Computed values

crystal; symmetry; system; method; remark; result
ZnMgSi2O6; R3, rhombohedral; (10-10) biaxial strain, ε = +1.5%; PBEsol; doubtful; directionally averaged hole effective mass (harmonic mean) 2.574 m0
PtAl; R-3m; -; PBEsol; -; atomic volume 14.7 Å³ per atom
Al2In2P3As; Pm, monoclinic; fixed In2Al2P3Sb cell; PBEsol; -; "average nearest-neighbor distance ⟨d_NN⟩ 2.481 Å; mean As-site bond distance (CN = 4) 2.571 Å"
GaMo2C MAX phase; -; (0001) biaxial strain, ε = -2.4%; r2SCAN; -; atomic volume 13.0 Å³ per atom